Relaxed structures from a DFT study of Mg on Ga's site at the P core of the 30° Shockley partial in GaP (F-43m)

They can include metastable forms and reference structures, such as a clean host or a free molecule. Learned potentials proposed many of the starting structures, and made any amorphous part.

The defect in the dipole's cell (Ga287MgP288, charge +1), relaxed in r2SCAN:
576
Lattice="20.6184 -18.908 0.9328 19.5518 18.908 -0.8187 0 0 15.4207" pbc="T T T"
P 12.015 9.048 -0.346
Ga 27.62 9.829 -0.277
P 16.531 5.891 -0.176
Ga 25.429 6.682 -0.184
P 18.737 9.031 -0.16
P 25.408 9.033 -0.197
Ga 14.258 9.823 -0.231
Ga 20.962 9.814 -0.152
P 14.283 12.194 -0.212
P 21.065 2.739 -0.058
Ga 16.583 3.53 -0.11
Ga 23.272 3.532 -0.075
P 23.218 5.888 -0.138
Ga 18.758 6.67 -0.143
P 20.966 12.174 -0.123
Ga 16.527 12.968 -0.138
Ga 23.188 12.96 -0.147
P 16.586 15.333 -0.063
P 23.211 15.318 -0.08
Ga 14.621 0.369 0.036
Ga 18.832 16.132 -0.033
P 12.498 -0.465 0.114
P 18.972 -0.402 0.073
Ga 21.182 0.382 0.058
P 16.886 -3.544 0.212
Ga 12.502 -2.794 0.274
Ga 25.814 -2.762 0.256
P 28.164 -6.679 0.398
P 30.426 -3.471 0.421
Ga 10.319 -6.05 0.452
Ga 30.404 -5.865 0.493
P 10.353 -3.744 0.461
P 8.072 -6.742 0.57
Ga 5.866 -2.785 0.689
Ga 32.694 -2.71 0.811
P 5.878 -0.41 0.803
Ga 3.741 0.423 0.907
P 39.62 -0.406 1.036
Ga 37.419 0.401 1.089
P 4.055 2.769 1.144
P 32.845 -0.352 1.182
Ga 6.335 3.529 1.215
P 6.386 5.897 1.315
Ga 33.163 3.623 1.436
P 33.203 5.963 1.473
Ga 8.64 6.66 1.495
P 9.183 -0.625 1.633
P 10.94 2.819 1.554
P 30.952 2.895 1.621
Ga 28.745 6.751 1.628
P 28.742 9.086 1.637
Ga 10.893 9.847 1.56
Ga 13.176 3.548 1.708
P 13.171 5.911 1.653
P 26.553 5.91 1.736
Ga 15.402 6.684 1.735
P 15.389 9.047 1.709
Ga 24.292 9.811 1.74
P 17.717 2.74 1.843
Ga 26.592 3.555 1.808
P 19.879 5.884 1.795
Ga 22.098 6.67 1.79
P 22.074 9.026 1.774
Ga 17.622 9.822 1.764
P 17.637 12.184 1.792
P 24.288 12.163 1.764
Ga 19.868 12.969 1.814
P 28.882 -0.396 1.935
P 24.396 2.747 1.857
Ga 19.936 3.525 1.858
P 19.917 15.33 1.887
Ga 22.147 16.129 1.874
P 15.646 -0.402 2.043
P 22.315 -0.409 1.995
Ga 17.852 0.384 2.002
Ga 24.511 0.391 1.978
P 18.009 -16.143 2.105
Ga 20.239 -15.344 2.076
P 20.232 -3.547 2.117
Ga 15.771 -2.756 2.142
Ga 22.451 -2.766 2.124
Mg 11.349 0.441 2.085
P 20.299 -12.985 2.158
Ga 15.871 -12.174 2.217
Ga 22.534 -12.201 2.171
P 15.872 -9.824 2.244
P 22.551 -9.839 2.202
Ga 24.788 -9.061 2.248
Ga 18.093 -9.041 2.203
P 18.069 -6.686 2.191
P 24.777 -6.696 2.226
Ga 20.29 -5.904 2.178
P 13.569 -3.56 2.235
P 26.969 -3.544 2.217
Ga 30.932 0.635 2.234
Ga 13.615 -5.909 2.268
Ga 27.01 -5.909 2.298
Ga 9.18 -2.883 2.305
Ga 29.194 -2.726 2.264
P 29.276 -9.864 2.393
Ga 11.419 -9.062 2.373
P 11.406 -6.72 2.402
P 31.533 -6.676 2.45
Ga 6.951 -5.967 2.511
Ga 33.784 -5.92 2.64
P 6.967 -3.625 2.563
Ga 7.211 0.355 2.606
P 33.84 -3.552 2.714
Ga 36.106 -2.781 2.807
P 2.725 -0.41 2.846
Ga 0.534 0.402 2.895
P 36.329 -0.418 3
Ga 34.147 0.376 3.076
P 7.495 2.69 3.125
P 34.252 2.76 3.307
Ga 9.776 3.462 3.439
Ga 32.098 6.737 3.42
P 9.763 5.853 3.466
P 29.86 6.027 3.544
P 12.014 9.039 3.512
Ga 29.878 3.709 3.558
Ga 12.009 6.654 3.556
Ga 14.256 9.817 3.625
Ga 27.627 9.843 3.582
P 14.28 12.188 3.644
P 14.328 2.724 3.685
P 27.727 2.763 3.716
Ga 16.563 3.515 3.744
P 16.522 5.882 3.679
P 23.224 5.892 3.717
Ga 18.751 6.666 3.714
Ga 25.435 6.69 3.668
P 18.736 9.03 3.695
P 25.413 9.042 3.658
Ga 20.963 9.817 3.704
P 20.976 12.179 3.732
Ga 16.523 12.963 3.722
Ga 23.202 12.969 3.708
P 21.071 2.742 3.797
Ga 23.278 3.535 3.778
P 16.579 15.327 3.801
P 23.253 15.332 3.775
Ga 18.82 16.126 3.828
P 19.009 -0.404 3.926
P 25.612 -0.407 3.932
Ga 21.208 0.386 3.915
Ga 27.799 0.385 3.874
P 21.334 -16.14 3.996
Ga 16.912 -15.339 4.049
Ga 23.577 -15.345 4.012
Ga 19.113 -2.76 4.037
Ga 14.47 0.362 3.969
P 16.968 -12.98 4.124
P 23.644 -12.984 4.1
Ga 19.193 -12.192 4.093
P 19.203 -9.832 4.126
Ga 21.432 -9.05 4.126
P 21.413 -6.69 4.113
Ga 16.956 -5.904 4.121
Ga 23.643 -5.914 4.139
P 23.588 -3.553 4.072
P 16.904 -3.55 4.065
Ga 25.811 -2.761 4.109
Ga 25.89 -12.208 4.165
P 25.917 -9.838 4.188
Ga 14.765 -9.044 4.183
P 14.742 -6.697 4.179
P 28.17 -6.671 4.248
P 30.44 -3.45 4.25
Ga 12.464 -2.796 4.188
P 12.282 -0.489 4.169
P 12.549 -9.837 4.266
Ga 28.159 -9.053 4.295
Ga 10.261 -5.892 4.318
Ga 30.41 -5.847 4.338
P 10.226 -3.514 4.326
P 8.061 -6.719 4.428
Ga 5.937 -2.796 4.535
Ga 32.732 -2.746 4.643
P 6.178 -0.429 4.624
Ga 3.938 0.391 4.742
Ga 31.015 0.63 4.733
P 39.587 -0.413 4.911
P 33.066 -0.415 5.019
Ga 37.403 0.403 4.961
P 4.089 2.755 4.992
Ga 6.354 3.519 5.044
P 6.394 5.891 5.16
Ga 33.196 3.629 5.253
P 33.216 5.968 5.322
P 31.001 2.877 5.425
Ga 8.64 6.666 5.35
Ga 10.893 9.849 5.412
P 10.941 2.648 5.486
P 13.146 5.864 5.513
Ga 28.747 6.75 5.489
P 28.743 9.085 5.498
Ga 13.183 3.488 5.585
Ga 26.598 3.555 5.624
P 19.882 5.887 5.649
P 26.554 5.911 5.589
Ga 15.385 6.658 5.589
Ga 22.101 6.672 5.642
P 15.379 9.027 5.565
P 22.075 9.029 5.629
Ga 17.615 9.811 5.619
Ga 24.294 9.813 5.595
P 17.635 12.176 5.647
P 24.289 12.165 5.626
P 17.723 2.742 5.692
P 24.401 2.748 5.712
Ga 19.94 3.529 5.708
Ga 19.868 12.966 5.667
P 19.92 15.329 5.739
Ga 22.151 16.133 5.719
P 29.086 -0.34 5.773
Ga 17.891 0.387 5.835
Ga 24.52 0.393 5.846
Ga 20.236 -15.34 5.933
P 15.701 -0.411 5.856
P 22.321 -0.405 5.867
P 18.006 -16.14 5.958
P 20.298 -12.981 6.012
Ga 22.532 -12.192 6.026
Ga 20.294 -5.903 6.035
P 20.238 -3.545 5.978
Ga 15.787 -2.768 5.987
Ga 22.457 -2.763 5.982
Ga 15.881 -12.169 6.066
P 15.876 -9.82 6.102
P 22.554 -9.83 6.057
Ga 24.792 -9.052 6.103
Ga 18.097 -9.039 6.06
P 18.072 -6.684 6.051
P 24.788 -6.685 6.08
Ga 13.629 -5.942 6.121
Ga 27.024 -5.894 6.148
P 13.596 -3.602 6.08
P 26.998 -3.523 6.061
Ga 29.229 -2.689 6.095
Ga 11.219 0.338 6.089
P 29.276 -9.861 6.249
Ga 11.42 -9.068 6.192
P 11.41 -6.729 6.193
P 31.531 -6.673 6.3
Ga 6.953 -5.97 6.381
Ga 9.169 -2.889 6.375
Ga 33.785 -5.932 6.499
P 6.955 -3.626 6.457
P 33.84 -3.564 6.576
P 2.754 -0.403 6.644
Ga 36.102 -2.78 6.671
Ga 0.554 0.403 6.716
Ga 7.093 0.398 6.675
P 36.314 -0.414 6.888
Ga 34.145 0.435 6.929
P 7.463 2.73 7.001
P 9.17 -0.599 7.073
P 34.262 2.79 7.155
Ga 9.764 3.448 7.328
Ga 29.881 3.636 7.349
P 9.764 5.839 7.31
Ga 32.1 6.749 7.263
P 29.881 5.974 7.388
Ga 12.007 6.652 7.411
P 12.013 9.036 7.365
Ga 27.622 9.83 7.442
P 16.529 5.891 7.534
Ga 25.432 6.683 7.52
P 25.41 9.034 7.514
Ga 14.256 9.812 7.482
P 14.283 12.184 7.503
P 14.37 2.733 7.551
P 27.719 2.785 7.562
Ga 16.591 3.532 7.6
Ga 23.277 3.535 7.628
P 23.221 5.89 7.573
Ga 18.757 6.671 7.568
P 18.736 9.031 7.551
Ga 20.962 9.815 7.559
P 20.967 12.174 7.589
Ga 16.526 12.963 7.577
Ga 23.189 12.96 7.565
P 23.212 15.318 7.634
Ga 27.895 0.439 7.659
P 21.068 2.741 7.651
P 16.586 15.329 7.658
Ga 18.833 16.129 7.685
P 21.34 -16.141 7.846
P 18.989 -0.401 7.793
P 25.7 -0.395 7.771
Ga 14.636 0.387 7.778
Ga 21.196 0.385 7.777
Ga 16.931 -15.332 7.905
Ga 23.586 -15.348 7.856
P 23.645 -12.986 7.948
Ga 19.199 -12.188 7.949
P 16.897 -3.547 7.927
P 23.609 -3.542 7.925
Ga 19.11 -2.758 7.895
P 12.485 -0.449 7.911
P 16.974 -12.976 7.978
Ga 25.892 -12.218 8.014
P 19.21 -9.83 7.981
P 25.916 -9.844 8.041
Ga 14.76 -9.048 8.042
Ga 21.438 -9.046 7.982
P 14.736 -6.701 8.047
P 21.424 -6.686 7.967
Ga 16.952 -5.903 7.98
Ga 23.654 -5.905 7.992
Ga 12.504 -2.814 8.007
Ga 25.837 -2.755 7.953
P 12.532 -9.814 8.12
P 28.166 -6.675 8.103
P 30.423 -3.466 8.102
Ga 28.157 -9.058 8.15
Ga 10.321 -6.056 8.165
Ga 30.405 -5.865 8.193
P 10.351 -3.745 8.174
P 8.073 -6.74 8.286
Ga 5.868 -2.791 8.397
Ga 32.696 -2.782 8.488
P 5.909 -0.415 8.526
Ga 3.761 0.419 8.629
P 32.962 -0.407 8.806
P 39.627 -0.409 8.766
Ga 37.43 0.402 8.819
P 4.06 2.768 8.857
Ga 6.336 3.532 8.922
P 6.385 5.898 9.025
Ga 33.221 3.643 9.104
Ga 30.981 0.641 9.215
P 33.213 5.974 9.17
Ga 8.641 6.648 9.205
P 9.215 -0.607 9.336
P 10.982 2.689 9.33
P 30.993 2.921 9.302
Ga 28.76 6.728 9.332
Ga 10.891 9.84 9.268
Ga 13.211 3.517 9.44
P 13.158 5.883 9.366
P 26.558 5.913 9.443
Ga 15.394 6.668 9.447
P 15.382 9.034 9.423
P 28.749 9.069 9.351
Ga 24.296 9.816 9.449
Ga 26.592 3.562 9.484
P 19.88 5.888 9.505
Ga 22.1 6.674 9.498
P 22.076 9.031 9.484
Ga 17.617 9.814 9.476
P 17.634 12.179 9.506
P 24.294 12.17 9.475
Ga 19.867 12.965 9.526
P 17.723 2.743 9.554
P 24.403 2.748 9.562
Ga 19.941 3.529 9.566
P 19.917 15.327 9.603
Ga 22.147 16.128 9.588
P 22.352 -0.404 9.705
P 28.994 -0.386 9.691
Ga 11.308 0.367 9.739
Ga 17.868 0.388 9.714
Ga 24.557 0.394 9.678
P 18.014 -16.14 9.817
Ga 20.245 -15.342 9.789
P 20.248 -3.545 9.828
Ga 22.467 -2.762 9.832
P 15.662 -0.404 9.758
P 20.3 -12.982 9.868
Ga 15.887 -12.173 9.92
Ga 22.535 -12.198 9.88
P 22.554 -9.834 9.912
Ga 18.101 -9.041 9.912
P 18.078 -6.686 9.902
P 24.785 -6.687 9.935
Ga 20.3 -5.903 9.887
P 26.992 -3.528 9.923
Ga 15.783 -2.761 9.854
P 15.88 -9.827 9.954
Ga 24.79 -9.055 9.956
Ga 13.619 -5.922 9.982
Ga 27.02 -5.9 10.004
P 13.58 -3.568 9.951
Ga 9.196 -2.892 10.026
Ga 29.236 -2.753 9.979
P 29.276 -9.873 10.101
Ga 11.422 -9.068 10.081
P 11.408 -6.725 10.114
P 31.528 -6.68 10.156
Ga 6.959 -5.958 10.224
P 6.976 -3.61 10.274
Ga 7.213 0.385 10.338
Ga 33.78 -5.932 10.353
P 33.826 -3.555 10.427
Ga 36.091 -2.783 10.52
P 2.727 -0.411 10.562
Ga 0.534 0.402 10.615
P 36.263 -0.409 10.716
Ga 34.093 0.454 10.776
P 7.499 2.706 10.84
P 34.25 2.802 11.017
Ga 32.108 6.726 11.126
Ga 9.786 3.434 11.19
P 9.77 5.831 11.165
P 12.013 9.035 11.222
Ga 29.847 3.65 11.259
P 29.879 5.978 11.251
Ga 12.01 6.65 11.27
Ga 14.254 9.817 11.338
Ga 27.631 9.841 11.29
P 14.348 2.735 11.413
P 27.697 2.783 11.429
P 16.524 5.884 11.391
P 23.225 5.894 11.424
Ga 18.754 6.668 11.425
Ga 25.435 6.692 11.375
P 18.737 9.031 11.406
P 25.416 9.044 11.367
Ga 20.965 9.817 11.415
P 14.274 12.192 11.36
P 20.978 12.179 11.443
Ga 16.518 12.965 11.432
Ga 23.204 12.97 11.419
P 21.074 2.743 11.503
Ga 16.582 3.521 11.461
Ga 23.278 3.539 11.481
P 16.568 15.332 11.512
P 23.256 15.333 11.486
Ga 18.813 16.127 11.538
P 19.023 -0.406 11.627
P 25.663 -0.405 11.64
Ga 21.22 0.388 11.612
Ga 27.838 0.444 11.593
P 21.333 -16.14 11.711
Ga 23.577 -15.344 11.724
Ga 19.12 -2.762 11.744
Ga 14.473 0.382 11.654
Ga 16.932 -15.331 11.762
P 16.968 -12.975 11.837
P 23.64 -12.984 11.81
Ga 19.197 -12.189 11.805
P 19.206 -9.83 11.838
Ga 21.435 -9.048 11.837
P 21.419 -6.687 11.824
Ga 16.96 -5.908 11.83
Ga 23.65 -5.91 11.849
P 16.911 -3.554 11.775
P 23.602 -3.547 11.783
Ga 25.83 -2.765 11.82
P 12.227 -0.415 11.771
Ga 25.885 -12.208 11.874
P 25.913 -9.838 11.896
Ga 14.767 -9.055 11.892
P 14.747 -6.709 11.887
Ga 12.445 -2.768 11.865
P 12.549 -9.847 11.975
Ga 28.154 -9.054 11.998
P 28.163 -6.674 11.957
Ga 10.265 -5.895 12.03
P 10.225 -3.511 12.046
P 30.423 -3.478 11.978
P 8.064 -6.718 12.139
Ga 30.406 -5.876 12.055
Ga 5.939 -2.789 12.25
P 6.18 -0.422 12.34
Ga 32.694 -2.774 12.355
Ga 3.938 0.394 12.452
P 39.551 -0.409 12.617
P 32.938 -0.397 12.679
Ga 37.357 0.407 12.678
P 4.088 2.758 12.702
Ga 6.349 3.527 12.767
P 6.392 5.898 12.865
Ga 33.211 3.64 12.987
P 33.209 5.973 13.043
Ga 8.637 6.679 13.041
Ga 10.893 9.849 13.123
Ga 30.96 0.642 13.169
P 10.935 2.668 13.214
P 30.982 2.924 13.185
P 13.147 5.869 13.227
Ga 28.751 6.734 13.197
P 28.745 9.073 13.199
Ga 13.185 3.493 13.31
P 26.55 5.916 13.298
Ga 15.386 6.66 13.303
P 15.38 9.029 13.275
P 22.076 9.028 13.338
Ga 17.616 9.812 13.329
Ga 24.294 9.811 13.305
P 24.288 12.163 13.335
P 17.728 2.743 13.406
P 24.388 2.747 13.418
Ga 19.944 3.529 13.419
Ga 26.576 3.567 13.362
P 19.883 5.887 13.358
Ga 22.101 6.672 13.352
P 17.635 12.177 13.354
Ga 19.868 12.966 13.375
P 19.919 15.329 13.444
Ga 22.15 16.134 13.427
P 15.7 -0.409 13.536
Ga 17.89 0.387 13.524
Ga 24.51 0.392 13.543
Ga 20.232 -15.34 13.646
P 22.314 -0.408 13.563
P 28.968 -0.395 13.564
P 17.997 -16.14 13.677
P 20.294 -12.981 13.725
Ga 22.529 -12.194 13.737
Ga 20.293 -5.905 13.746
P 20.236 -3.547 13.688
Ga 15.781 -2.765 13.688
Ga 22.455 -2.765 13.69
Ga 15.881 -12.17 13.783
P 15.873 -9.822 13.816
P 22.551 -9.832 13.768
Ga 24.789 -9.057 13.815
Ga 18.096 -9.04 13.771
P 18.07 -6.686 13.763
P 24.782 -6.69 13.793
Ga 13.626 -5.932 13.812
P 13.585 -3.586 13.759
P 26.985 -3.535 13.786
Ga 11.182 0.352 13.791
P 29.274 -9.852 13.946
Ga 11.421 -9.073 13.902
P 11.411 -6.732 13.902
Ga 27.018 -5.908 13.866
Ga 29.228 -2.761 13.854
P 31.529 -6.675 14.017
Ga 6.951 -5.968 14.091
Ga 9.159 -2.879 14.097
Ga 33.777 -5.914 14.213
P 6.951 -3.626 14.168
P 33.815 -3.538 14.299
P 2.74 -0.402 14.341
Ga 36.083 -2.774 14.38
Ga 0.542 0.404 14.411
Ga 7.089 0.406 14.392
P 36.23 -0.403 14.592
Ga 34.038 0.442 14.716
P 7.463 2.743 14.711
P 9.147 -0.603 14.795
P 34.237 2.796 14.894
Ga 9.753 3.522 15.035
P 9.752 5.893 14.997
Ga 32.091 6.746 14.994
P 29.867 5.982 15.109
Ga 12.007 6.668 15.122
Ga 29.846 3.648 15.156
P 14.366 2.729 15.264
P 27.688 2.78 15.281
Ga 27.795 0.434 15.448
P 25.623 -0.406 15.479
P 21.337 -16.141 15.554
Ga 16.915 -15.335 15.625
Ga 23.582 -15.347 15.567
P 23.591 -3.552 15.637
Ga 19.1 -2.758 15.601
P 16.965 -12.978 15.696
P 23.645 -12.986 15.657
Ga 19.192 -12.192 15.663
Ga 25.893 -12.219 15.726
P 19.205 -9.833 15.693
Ga 21.433 -9.051 15.694
P 14.727 -6.69 15.748
P 21.416 -6.691 15.679
Ga 16.944 -5.899 15.688
Ga 23.645 -5.913 15.706
P 12.528 -9.815 15.833
P 25.916 -9.846 15.752
Ga 14.753 -9.041 15.752
Ga 28.157 -9.061 15.859
